Calculated properties

Crystal  Space group  Case  Functional  Remark  Density of states within about 0.4 eV of the Fermi level [states/eV per atom]
lanthanum scandium nickel phosphide (LaScNiP2)  P6_3mc, hexagonal  neutral La_Sc, 30 atoms/cell  DFT-HSE06  doubtful: the average over energy may be far from the value at the Fermi level itself, and can even change the other way  0.114